DFT results

## CsCl-type LuPd
r2SCAN results
net magnetic moment μ: 0.00 μ_B/atom

## TbNiGe (Pnma, No. 62)
r2SCAN results
remark: 4f moments left out
net magnetic moment μ: 0.00 μ_B/atom

## YZrV2Si2 (P4mm, No. 99)
r2SCAN results
remark: the magnetic order is undecided
net magnetic moment μ: 0.10 μ_B/atom

## CsSrH3 (Pm-3m, No. 221)
r2SCAN results
net magnetic moment μ: 0.00 μ_B/atom